With r2SCAN+D3(BJ), we obtain for a 2D slab of WSTe (Pmma) (2 layers) an electron affinity χ of 3.86 eV. With HSE06, we obtain for the (110) surface of Rb5Cl4I (C2/m) (13.4 Å film) an electron affinity χ of 1.29 eV. With mBEEF, we obtain for a 2D slab of TiSnPt2Se8 an electron affinity χ of 5.01 eV. Calculations on the (010) surface of PBr5 (Pbcm) (8.8 Å film) with r2SCAN yield an electron affinity χ of 4.28 eV. With LDA, we obtain for the (11-20) face of Ba4N2HBr (R-3m) (6.0 Å film) an electron affinity χ of 1.11 eV. Calculations on a (001) film of LiYbO2 (about 7 Å thick) with r2SCAN (remark: 4f levels left out) yield an electron affinity χ of 1.09 eV. Calculations on the (101) face of SrGaAlSe4 (P4/nbm) (12.0 Å film) with r2SCAN yield an electron affinity χ of 3.68 eV. Calculations on the (010) face of YMoN3 (P2_1/m) (5.4 Å film) with PBEsol yield an electron affinity χ of 3.07 eV.